compound & symmetry & case & functional & remark & result & experimental value \\
\hline
Al₄Te₃S & Pm3̄m, No. 221 & - & PET-OMat-S (machine-learned potential) & - & energy of formation -0.21 eV/atom & - \\
rutile TiO₂ & - & - & r2SCAN & - & shear modulus (Hill average) 119.9 GPa; Young's modulus (Hill average) 307.5 GPa; elastic constant C11 292.2 GPa; elastic constant C12 199.2 GPa; elastic constant C13 165.8 GPa; elastic constant C33 516.5 GPa & shear modulus = 111.5 GPa (polycrystal, 298 K, density 4250 kg/m3, read from graph), Young's modulus = 290 GPa (rutile), C11 = 273 GPa (rutile, single crystal, 293 K), C12 = 180 GPa (rutile, single crystal), C13 = 149.57 GPa (rutile, single crystal, 298 K), C33 = 483.95 GPa (rutile, single crystal, 298 K) \\
ZnGeO3 & Pnma & Pt substituting for Ge, 1 in 8 & PBEsol+U & - & theoretical widest gap near the Fermi level 1.617 eV; theoretical gap between filled and empty levels 1.617 eV & - \\
Cd2MgZn3S6 & Pm & - & HSE06 & - & theoretical band gap 2.87 eV & - \\
Y6As2Sb3Bi & P-1 & neutral Y vacancy (next to 2 As, 1 Bi and 3 Sb), 36-atom cell & r2SCAN & - & mean outward shift of the defect site's first shell of neighbours -0.008 Å; largest shift of a host atom 0.170 Å & - \\
K₂Zn₃O₄ & C2/c, No. 15 & neutral oxygen monovacancy (site 1 of 2), 36-atom supercell & r2SCAN & - & mean outward shift of the defect site's first shell of neighbours -0.167 Å; largest shift of a host atom 0.273 Å & - \\
Sr₂Zn₂GeSn(112̄0) surface & P6̄m2, No. 187 & 4.5 Å slab & r2SCAN+rVV10 & - & surface energy 0.95 J/m2 & - \\
Mo₄Cr(110) surface & I4/m, No. 87 & 4.9 Å slab & r2SCAN & - & surface energy 3.34 J/m2 & - \\
TaRhP(010) surface & Pnma, No. 62 & 5.6 Å slab & r2SCAN+SOC & - & work function 4.61 eV & - \\
V₉Mo & C2/m, No. 12 & - & r2SCAN & - & density of states within about 0.2 eV of the Fermi level 1.507 states/eV per atom & - \\
NbMoSe₄ & Pmma, No. 51 & - & HSE06+D3(BJ) & - & volume 19.5 Å³/atom & - \\
Hf₂NbSe₂Te₄ & P3m1, No. 156 & - & r2SCAN+D3(BJ) & - & density of states within about 0.4 eV of the Fermi level 0.335 states/eV per atom & - \\
FeAl₂ & P4/mmm, No. 123 & - & HSE06 & - & density of states within about 0.4 eV of the Fermi level 0.297 states/eV per atom; spin polarisation near the Fermi level -9.51 %; largest spin moment on one atom 2.503 μB & - \\
In₈P₆AsSb & Pm, No. 6 & neutral phosphorus monovacancy (site 6 of 6), vs. pure elements, 32 atoms/cell & r2SCAN+SOC & doubtful: it includes the strain energy of another functional's geometry & defect formation energy 2.55 eV & - \\
Ag₇Cu₂ & P1̄, No. 2 & - & mTASK & - & density of states within about 0.2 eV of the Fermi level 0.225 states/eV per atom & - \\
Cs₂ThI₆ & Fm3̄m, No. 225 & - & PET-MAD-S 1.6 (machine-learned potential) & without LO-TO splitting & top optical phonon 143 cm-1 & - \\
K₂HgGeI₆ & R3, No. 146 & substitutional chlorine on the iodine site (next to 1 Ge), on 1 of 24 sublattice sites & BEEF-vdW & doubtful: it includes the strain energy of another functional's geometry & substitution energy -0.70 eV & - \\
AlBN₂(100) surface & P4̄m2, No. 115 & 12.6 Å slab & LAK & - & ionization energy 5.81 eV & - \\
Au₃Ag₃Ga & P6₃/m, No. 176 & substitutional lead on the gallium site, on 1 of 4 sublattice sites & BEEF-vdW & - & density of states within about 0.4 eV of the Fermi level 0.297 states/eV per atom & - \\
PbRuO3 & P63mc & - & r2SCAN & - & energy of formation -1.11 eV/atom & - \\
D03-ordered Fe₃Al & - & substitutional antimony on the aluminum site, on 1 of 8 sublattice sites & r2SCAN & - & lattice constant a 5.810 Å; mean distance from the doped site to its 8 nearest neighbours 2.581 Å; change in volume per atom 1.272 % & - \\
rock-salt YN & Fm-3m & - & HSE06 & - & theoretical widest gap near the Fermi level 1.068 eV; theoretical gap between filled and empty levels 1.068 eV & band gap = 1.5 eV \\
BeZnS2 & Pmn21 & (010) surface, 21.7 Å film & HSE06 & - & surface energy 0.53 J/m2 & - \\
Cs₂PbPdCl₆ & Fm3̄m, No. 225 & neutral lead on the palladium site, 40-atom supercell & HSE06 & - & density of states within about 0.4 eV of the Fermi level 0.226 states/eV per atom & - \\